At the r²SCAN level, Y5Mg24 (I-43m) (remark: metallic, and in good metals electrons carry most of the heat) shows a ratio of bulk modulus to shear modulus of 1.85, a longitudinal elastic wave velocity (vl) of 5.46 km/s, a shear sound velocity of 3.06 km/s, a vm of 3.41 km/s, a Debye temperature of 349 K and a minimum lattice thermal conductivity of 0.76 W/mK.
Experimentally, CeRu4Sn6 (I-42m) has a Debye temperature of 250 K. At the r²SCAN level, the Ce-Ru-Sn compound CeRu4Sn6 (#121) shows a ratio of bulk modulus to shear modulus of 1.88, a longitudinal elastic wave velocity (vl) of 4.91 km/s, a shear sound velocity of 2.74 km/s, a vm of 3.05 km/s, a Debye temperature of 328 K and a minimum lattice thermal conductivity of 0.76 W/mK.
According to r2SCAN+rVV10, SbPO2F6 (#2) has a ratio of bulk modulus to shear modulus of 2.05, a longitudinal elastic wave velocity (vl) of 2.68 km/s, a shear sound velocity of 1.45 km/s, a vm of 1.62 km/s, a Debye temperature of 203 K and a minimum lattice thermal conductivity of 0.55 W/mK.
At the r²SCAN level, Cu4ZnFeGe2S8 (Amm2) shows a ratio of bulk modulus to shear modulus of 2.31, a longitudinal elastic wave velocity (vl) of 5.47 km/s, a shear sound velocity of 2.87 km/s, a vm of 3.21 km/s, a Debye temperature of 361 K and a minimum lattice thermal conductivity of 0.89 W/mK.
According to r²SCAN, magnesium cadmium sulfide (Mg2CdS3) (#43) has a ratio of bulk modulus to shear modulus of 3.03, a longitudinal elastic wave velocity (vl) of 5.33 km/s, a shear sound velocity of 2.55 km/s, a vm of 2.87 km/s, a Debye temperature of 298 K and a minimum lattice thermal conductivity of 0.71 W/mK.
According to r²SCAN, Mn17Si2C4 (#11) (remark: metallic, and in good metals electrons carry most of the heat) has a ratio of bulk modulus to shear modulus of 1.37, a longitudinal elastic wave velocity (vl) of 5.87 km/s, a shear sound velocity of 3.57 km/s, a vm of 3.94 km/s, a Debye temperature of 524 K and a minimum lattice thermal conductivity of 1.4 W/mK.
According to r²SCAN, the La-Co-Al compound La4Co3Al16 (#123) (remark: metallic, and in good metals electrons carry most of the heat) has a ratio of bulk modulus to shear modulus of 1.31, a longitudinal elastic wave velocity (vl) of 6.24 km/s, a shear sound velocity of 3.84 km/s, a vm of 4.24 km/s, a Debye temperature of 473 K and a minimum lattice thermal conductivity of 1.1 W/mK.
At the r2SCAN+U level, Ce2NCl2F (Ibam) shows a ratio of bulk modulus to shear modulus of 2.18, a longitudinal elastic wave velocity (vl) of 4.51 km/s, a shear sound velocity of 2.41 km/s, a vm of 2.69 km/s, a Debye temperature of 296 K and a minimum lattice thermal conductivity of 0.71 W/mK.
At the r²SCAN level, titanium chromium antimonide (Ti6CrSb2) (#189) (remark: metallic, and in good metals electrons carry most of the heat) shows a ratio of bulk modulus to shear modulus of 1.95, a longitudinal elastic wave velocity (vl) of 5.52 km/s, a shear sound velocity of 3.05 km/s, a vm of 3.39 km/s, a Debye temperature of 387 K and a minimum lattice thermal conductivity of 0.95 W/mK.
At the r²SCAN level, Sc6C2OS3 (#12) (remark: metallic, and in good metals electrons carry most of the heat) shows a ratio of bulk modulus to shear modulus of 1.39, a longitudinal elastic wave velocity (vl) of 8.31 km/s, a shear sound velocity of 5.03 km/s, a vm of 5.56 km/s, a Debye temperature of 674 K and a minimum lattice thermal conductivity of 1.7 W/mK.
At the r²SCAN level, the Nb-Ag compound Nb2Ag (#69) (remark: metallic, and in good metals electrons carry most of the heat) shows a ratio of bulk modulus to shear modulus of 2.77, a longitudinal elastic wave velocity (vl) of 4.88 km/s, a shear sound velocity of 2.41 km/s, a vm of 2.71 km/s, a Debye temperature of 310 K and a minimum lattice thermal conductivity of 0.80 W/mK.
At the r²SCAN level, the Ti-Ni-Ga compound TiNi3Ga2 (#164) (remark: metallic, and in good metals electrons carry most of the heat) shows a ratio of bulk modulus to shear modulus of 3.17, a longitudinal elastic wave velocity (vl) of 5.59 km/s, a shear sound velocity of 2.63 km/s, a vm of 2.96 km/s, a Debye temperature of 383 K and a minimum lattice thermal conductivity of 1.1 W/mK.
At the r²SCAN level, the Ti-Nb-Ru compound Ti5NbRu4 (#123) (remark: metallic, and in good metals electrons carry most of the heat) shows a ratio of bulk modulus to shear modulus of 2.07, a longitudinal elastic wave velocity (vl) of 6.39 km/s, a shear sound velocity of 3.47 km/s, a vm of 3.87 km/s, a Debye temperature of 467 K and a minimum lattice thermal conductivity of 1.2 W/mK.
At the r2SCAN+rVV10 level, AgSb4Te7 (#164) (remark: metallic, and in good metals electrons carry most of the heat) shows a ratio of bulk modulus to shear modulus of 2.17, a longitudinal elastic wave velocity (vl) of 2.84 km/s, a shear sound velocity of 1.52 km/s, a vm of 1.69 km/s, a Debye temperature of 160 K and a minimum lattice thermal conductivity of 0.33 W/mK.
According to r²SCAN, Y4RhSe2S (#10) (remark: metallic, and in good metals electrons carry most of the heat) has a ratio of bulk modulus to shear modulus of 1.89, a longitudinal elastic wave velocity (vl) of 4.73 km/s, a shear sound velocity of 2.64 km/s, a vm of 2.93 km/s, a Debye temperature of 305 K and a minimum lattice thermal conductivity of 0.68 W/mK.
According to r²SCAN, ZrCuAu2 (Pmmn) (remark: metallic, and in good metals electrons carry most of the heat) has a ratio of bulk modulus to shear modulus of 3.67, a longitudinal elastic wave velocity (vl) of 3.96 km/s, a shear sound velocity of 1.77 km/s, a vm of 2.00 km/s, a Debye temperature of 231 K and a minimum lattice thermal conductivity of 0.63 W/mK.
According to r2SCAN+U, RbVOF3 (#55) has a ratio of bulk modulus to shear modulus of 1.89, a longitudinal elastic wave velocity (vl) of 4.08 km/s, a shear sound velocity of 2.27 km/s, a vm of 2.53 km/s, a Debye temperature of 299 K and a minimum lattice thermal conductivity of 0.75 W/mK.
According to r²SCAN, hafnium aluminum silicide (Hf4Al11Si) (#47) (remark: metallic, and in good metals electrons carry most of the heat) has a ratio of bulk modulus to shear modulus of 1.35, a longitudinal elastic wave velocity (vl) of 5.95 km/s, a shear sound velocity of 3.63 km/s, a vm of 4.01 km/s, a Debye temperature of 467 K and a minimum lattice thermal conductivity of 1.1 W/mK.
According to r²SCAN, the Ca-Mg-Au-Zn compound Ca2MgAu4Zn3 (#115) (remark: metallic, and in good metals electrons carry most of the heat) has a ratio of bulk modulus to shear modulus of 5.74, a longitudinal elastic wave velocity (vl) of 3.17 km/s, a shear sound velocity of 1.19 km/s, a vm of 1.35 km/s, a Debye temperature of 147 K and a minimum lattice thermal conductivity of 0.41 W/mK.
At the r²SCAN level, Co3ZnAl4 (P4/mmm) (remark: metallic, and in good metals electrons carry most of the heat) shows a ratio of bulk modulus to shear modulus of 1.60, a longitudinal elastic wave velocity (vl) of 6.75 km/s, a shear sound velocity of 3.94 km/s, a vm of 4.37 km/s, a Debye temperature of 565 K and a minimum lattice thermal conductivity of 1.5 W/mK.
According to r²SCAN, ScCoSi2 (Pnma) (remark: metallic, and in good metals electrons carry most of the heat) has a ratio of bulk modulus to shear modulus of 1.45, a longitudinal elastic wave velocity (vl) of 7.72 km/s, a shear sound velocity of 4.62 km/s, a vm of 5.12 km/s, a Debye temperature of 635 K and a minimum lattice thermal conductivity of 1.6 W/mK.
According to r²SCAN, CaRh6Si3As (#187) (remark: metallic, and in good metals electrons carry most of the heat) has a ratio of bulk modulus to shear modulus of 2.30, a longitudinal elastic wave velocity (vl) of 6.14 km/s, a shear sound velocity of 3.22 km/s, a vm of 3.60 km/s, a Debye temperature of 438 K and a minimum lattice thermal conductivity of 1.2 W/mK.
According to r²SCAN, Y2CuZn3Ga4 (P-4m2) (remark: metallic, and in good metals electrons carry most of the heat) has a ratio of bulk modulus to shear modulus of 2.04, a longitudinal elastic wave velocity (vl) of 4.70 km/s, a shear sound velocity of 2.56 km/s, a vm of 2.85 km/s, a Debye temperature of 326 K and a minimum lattice thermal conductivity of 0.81 W/mK.
According to r²SCAN, PrOs4B4 (P42/n) (remark: metallic, and in good metals electrons carry most of the heat) has a ratio of bulk modulus to shear modulus of 2.30, a longitudinal elastic wave velocity (vl) of 5.61 km/s, a shear sound velocity of 2.94 km/s, a vm of 3.29 km/s, a Debye temperature of 419 K and a minimum lattice thermal conductivity of 1.2 W/mK.
According to r²SCAN, Ga2SeS2 (#9) has a ratio of bulk modulus to shear modulus of 1.41, a longitudinal elastic wave velocity (vl) of 4.19 km/s, a shear sound velocity of 2.53 km/s, a vm of 2.79 km/s, a Debye temperature of 292 K and a minimum lattice thermal conductivity of 0.64 W/mK.
At the r²SCAN level, La4As3O4 (#38) (remark: metallic, and in good metals electrons carry most of the heat) shows a ratio of bulk modulus to shear modulus of 1.91, a longitudinal elastic wave velocity (vl) of 4.56 km/s, a shear sound velocity of 2.53 km/s, a vm of 2.82 km/s, a Debye temperature of 302 K and a minimum lattice thermal conductivity of 0.69 W/mK.
According to r²SCAN, indium aluminum boride (InAl2B28) (#1) (remark: metallic, and in good metals electrons carry most of the heat) has a ratio of bulk modulus to shear modulus of 1.07, a longitudinal elastic wave velocity (vl) of 11.6 km/s, a shear sound velocity of 7.47 km/s, a vm of 8.20 km/s, a Debye temperature of 1222 K and a minimum lattice thermal conductivity of 3.7 W/mK.
At the r²SCAN level, the Sr-Ag-Au compound Sr5Ag2Au (#140) (remark: metallic, and in good metals electrons carry most of the heat) shows a ratio of bulk modulus to shear modulus of 2.54, a longitudinal elastic wave velocity (vl) of 2.83 km/s, a shear sound velocity of 1.44 km/s, a vm of 1.61 km/s, a Debye temperature of 147 K and a minimum lattice thermal conductivity of 0.30 W/mK.
At the r²SCAN level, barium aluminum tantalate (Ba2AlTaO6) (#166) shows a ratio of bulk modulus to shear modulus of 1.99, a longitudinal elastic wave velocity (vl) of 5.76 km/s, a shear sound velocity of 3.16 km/s, a vm of 3.52 km/s, a Debye temperature of 441 K and a minimum lattice thermal conductivity of 1.2 W/mK.
At the r²SCAN level, the Mg-Ir-Au compound Mg4Ir2Au (#139) (remark: metallic, and in good metals electrons carry most of the heat) shows a ratio of bulk modulus to shear modulus of 2.62, a longitudinal elastic wave velocity (vl) of 4.19 km/s, a shear sound velocity of 2.10 km/s, a vm of 2.36 km/s, a Debye temperature of 271 K and a minimum lattice thermal conductivity of 0.69 W/mK.
At the r²SCAN level, TlCd(NO2)3 (#146) shows a ratio of bulk modulus to shear modulus of 2.55, a longitudinal elastic wave velocity (vl) of 3.37 km/s, a shear sound velocity of 1.71 km/s, a vm of 1.92 km/s, a Debye temperature of 237 K and a minimum lattice thermal conductivity of 0.65 W/mK.
At the r²SCAN level, the Y-Pt-Ag compound Y3Pt2Ag (#65) (remark: metallic, and in good metals electrons carry most of the heat) shows a ratio of bulk modulus to shear modulus of 2.92, a longitudinal elastic wave velocity (vl) of 3.94 km/s, a shear sound velocity of 1.91 km/s, a vm of 2.15 km/s, a Debye temperature of 229 K and a minimum lattice thermal conductivity of 0.55 W/mK.